First-principles data

Q: What does r2SCAN+U+rVV10 give for tetragonal Sr$_{2}$MnSbO$_{6}$ [I4/m, No. 87]?
A: The crystallographic density D$_{x}$ is 6.01 g/cm^3 and the energy relative to competing phases is -31 meV atom⁻¹.

Task: estimate the r²SCAN result for orthorhombic VCrBC [Cmcm, No. 63].
Answer: crystallographic density D$_{x}$ 6.05 g/cm^3, energy relative to competing phases -14 meV atom⁻¹, E$_{coh}$ per atom 6.02 eV per atom and Fermi-level density of states 0.47 per eV per atom